DFT results

| compound | space group | system | functional | remark | result | observed |
|---|---|---|---|---|---|---|
| tetragonal ordered Mg₀.₅Zn₀.₅Zr₂ | P4/mmm | Hf-for-Zr substitution (HfZr) (next to 4 Mg and 8 Zr), 1 out of 16 | PBEsol | - | density of states within about 0.4 eV of the Fermi level 0.968 states/eV per atom | - |
| GeP | P-3m1 | sheet, 4 layers | LDA | - | work function 4.62 eV | - |
| NbFeIrAl | F-43m | (110) surface, 6.4 Å film | r2SCAN | - | mean distance to the nearest neighbour 2.586 Å; distance between the film's outermost nuclei 4.441 Å; shortest distance between two atoms 2.551 Å | - |
| BaY3Ru | Pmma | (001) surface, 6.6 Å film | PET-MAD-S 1.6 (machine-learned potential) | - | surface energy 0.53 J/m2 | - |
| orthorhombic Hf₂AlSi₂ (hafnium aluminum silicide) | Immm | (100) surface, 9.6 Å thin film | HSE06 | - | density of states within about 0.2 eV of the Fermi level 0.360 states/eV per atom | - |
| tetragonal Ru₄RhAl₅ intermetallic | P4/m | - | N12 | - | theoretical band gap 0.00 eV | - |
| trigonal MgScNi intermetallic | P31m | - | LDA | - | density of states within about 0.4 eV of the Fermi level 0.853 states/eV per atom | - |
| tetragonal Pt₂NiZn intermetallic | I4/mmm | (100) surface, 5.8 Å thin film | AM05 | - | magnetic moment 0.19 μB/atom | - |
| Cd3Zn2S2Te3 | R3m | (11-20) surface, 4.3 Å film | r2SCAN+D3(BJ)+SOC | doubtful: it includes the strain energy of another functional's geometry | surface energy 0.29 J/m2 | - |
| Ga2GeS | I-42d | - | PBEsol | - | theoretical widest gap near the Fermi level 0.640 eV; theoretical gap between filled and empty levels 0.640 eV | - |
| triclinic Cu₂As₂ClF₉ | P1 | near configuration | HSE06+D3(BJ) | not the ground state; doubtful: it includes the strain energy of another functional's geometry | interaction energy of the pair (negative for attraction) -0.027 eV | - |
| alpha-TiAu | - | - | r2SCAN+SOC | - | density of states within about 0.4 eV of the Fermi level 0.537 states/eV per atom | - |
| orthorhombic AuNbS₃ (gold niobium sulfide) | Cmcm | neutral interstitial H (Hᵢ), 30-atom host supercell, chemical potentials taken from the elemental phases | PET-MAD-S 1.6 (machine-learned potential) | - | formation energy 0.51 eV | - |
| tetragonal Ni₂AuCu intermetallic | P4mm | (110) surface, 7.7 Å thin film | PBEsol | - | mean distance to the nearest neighbour 2.409 Å; distance between the film's outermost nuclei 6.045 Å; shortest distance between two atoms 2.283 Å | - |
| tetragonal Ta₈Rh intermetallic | I4/mmm | - | PBEsol+DMFT | - | largest lasting moment of a d shell in the paramagnet 0.000 μB; largest instantaneous moment of a d shell 1.264 μB; mass enhancement of the quasiparticles 1.006 | - |
| monoclinic AgGa₄Al₃ intermetallic | C2/m | (010) surface, 5.8 Å thin film | optB88-vdW | doubtful: it includes the strain energy of another functional's geometry | surface energy 0.70 J/m2 | - |
| monoclinic AgCuGa₂Te₂Se₂ | C2 | - | B3LYP | - | volume 27.9 Å³/atom | - |
| rhombohedral indium monosulfide | R3̄m | - | B3LYP | - | theoretical band gap 1.99 eV | InS (β, orthorhombic, Pnnm): band gap 2.07 eV (indirect) |
| tetragonal MgAgSn intermetallic | I4/mmm | neutral Mg vacancy (VMg), 30-atom host supercell, chemical potentials taken from the elemental phases | LDA | doubtful: it includes the strain energy of another functional's geometry | formation energy 1.26 eV | - |
| trigonal Pt₂AgTe₃ (platinum silver telluride) | P3̄m1 | (0001) surface, 5.2 Å thin film | r2SCAN+SOC | - | electron affinity 4.19 eV | - |
| tetragonal HoRh₂B₂C | I4/mmm | (100) surface, 3.7 Å thin film | PBEsol+SOC | not the ground state | magnetic moment 0.61 μB/atom | - |
| trigonal BaRhO₆I | P312 | - | r2SCAN | - | lattice constant a 5.233 Å; lattice constant c 5.788 Å | - |
| HfZrS2Se2 | C2/m | sheet, 2 layers | HSE03 | - | theoretical band gap 1.28 eV | - |
| triclinic HfZrTiS₂Se₄ | P1̄ | - | rVV10 | - | energy of mixing from Hf2TiS2Se4 and Zr2TiS2Se4 in the C2/m structure -0.019 meV/atom | - |
| monoclinic YHOSe | P2₁/m | (110) surface, 12.5 Å thin film | PBEsol | - | ionization potential 3.76 eV | - |
| Nb5Ir7 | Pmm2 | Cu substituting for Ir (site 5 of 5), 1 in 14 | HSE06 | - | density of states within about 0.4 eV of the Fermi level 0.628 states/eV per atom | - |
| rhombohedral Sc₂InS (scandium indium sulfide) | R3̄m | Se-for-S substitution (SeS), 1 out of 7 | HSEsol | - | density of states within about 0.4 eV of the Fermi level 0.383 states/eV per atom | - |
| orthorhombic AuAg₂ intermetallic | Immm | Cu-for-Au substitution (CuAu), 1 out of 9 | HSE06 | - | density of states within about 0.4 eV of the Fermi level 0.250 states/eV per atom | - |
| HfPdCuIn | F-43m | (110) surface, 13.6 Å film | r2SCAN | - | surface energy 1.61 J/m2 | - |
| TaPd5Zn4 | P4/mmm | (110) surface, 6.0 Å film | r2SCAN | - | theoretical band gap 0.00 eV | - |
| monoclinic BaPt₂GeBi | P2₁/m | - | PET-MAD-S 1.6 (machine-learned potential) | - | formation energy -0.75 eV/atom | - |
| cubic IrSn₂ intermetallic | Fm3̄m | As-for-Sn substitution (AsSn), 1 out of 16 | PBEsol | - | substitution energy 0.32 eV | - |